DFT results

We ran HSE06@PBE on the (010) surface of GaAl2P2As (Imm2) (5.9 Å film) and found that its ionisation energy is 5.68 eV.

We ran rVV10 on Pb substituting for Bi (site 1 of 2) in GeBi2Te4 (R3m) (under -1.5% of biaxial strain in the (0001) plane (on the ordered crystal's own axes), 1 in 8) and found that its a-axis lattice constant is 4.357 Å, its cell length c is 42.99 Å, its average of the 6 shortest interatomic distances from the doping site is 3.244 Å and its change in average atomic volume is 0.020 %.

When a (112̄0)-oriented Ba₂CaF₆ surface (#164) (8.5 Å film) is calculated with PBEsol, the electron affinity is 0.80 eV.

We ran PBEsol on a neutral interstitial lithium atom in MgZnO₂ (#166) (under +2.4% of biaxial strain in the (0001) plane ({111} on the underlying cubic axes), 28-atom cell) and found that its displacement d_max of the most displaced host atom is 0.341 Å.

We ran HSE06@PBE on a (112̄0)-oriented InAlO₃ surface (#160) (6.5 Å film) and found that its calculated smallest direct gap is 3.295 eV.

When a vanadium-for-tungsten substitution in C11b WSi₂ (20% V) is calculated with optB86b-vdW, the average DOS within approximately ±0.4 eV of the Fermi level is 0.229 states/eV per atom.

We ran PBE+D3(BJ) on W2S3Se (P2/m) and found that its average interlayer spacing is 6.160 Å.

When the (001) surface of Si (Ia-3) (10.0 Å film, hydrogen-capped) is calculated with PBE+rVV10L, the electron affinity is 3.88 eV.

We ran PBEsol0 on an indium-for-silicon substitution (site 1 of 7) in GeSi₇ (#160) (1 in 28) and found that its calculated widest DOS gap near the Fermi level EF is 0.328 eV and its calculated occupied-unoccupied gap is 0.000 eV.

We ran r2SCAN+D4 on In₂Al₄Ga₂As₅N₃ (#6) and found that its average DOS within approximately ±0.4 eV of the Fermi level is 0.055 states/eV per atom.

When Td-WTe₂ is calculated with PBE+D3(BJ), the cell volume per atom is 24.8 Å³/atom.

When Hf4ZrTiN6 (C2/m) is calculated with WC, the average DOS within approximately ±0.4 eV of the Fermi level is 0.334 states/eV per atom and the mixing enthalpy with respect to Immm Hf₂ZrN₃ and Immm Hf₂TiN₃ is 3.958 meV atom⁻¹.

When a (010)-oriented Ga₂AlSb₃ surface (#44) (6.5 Å film) is calculated with RPBE (remark: doubtful: it includes the strain energy of another functional's geometry), the E_surf is 0.38 J/m².

When a slab model of the (001) surface of Li₄NH (about 10 Å thick, with Ag for the outermost Li) is calculated with PBE0@PBE, the calculated bandgap energy is 2.79 eV.

When MoW₂Re (#40) is calculated with PBEsol, the cell volume per atom is 15.5 Å³/atom.

We ran PBEsol on Sn₃GeTe₃Se (#160) and found that its formation enthalpy is -0.26 eV per atom.

We ran PBEsol on Co2PtNi (Pmmm) and found that its average DOS within approximately ±0.4 eV of the Fermi level is 1.146 states/eV per atom, its spin polarization near the Fermi level is -63.69 % and its highest spin moment of any atom is 1.791 μB.

When HfPtSe₄ (#164) is calculated with LDA, the average DOS within approximately ±0.4 eV of the Fermi level is 0.171 states/eV per atom.

When Rh2GeSi (Pmn21) is calculated with PET-OMat-S (machine-learned potential), the cell volume per atom is 14.8 Å³/atom.

We ran PBE on MgCdZn6O8 (Cm) (remark: doubtful: it includes the strain energy of another functional's geometry) and found that its formation enthalpy is -1.50 eV per atom.

We ran BLYP on a sheet of In3Sb3Se2STe6 (remark: doubtful) and found that its electron affinity is 5.06 eV.

We ran PBE0@PBE on a (110)-oriented Li₃Cl₂I surface (#139) (13.7 Å film) and found that its ionisation energy is 7.30 eV.

When GaSn₇Ge₈ (#8) (close pair) is calculated with PBEsol, the minimum distance between the two gallium atoms is 4.202 Å.

When Sb₂AsPO₈ (#6) is calculated with SevenNet-0+D3(BJ) (machine-learned potential), the formation enthalpy is -1.64 eV per atom.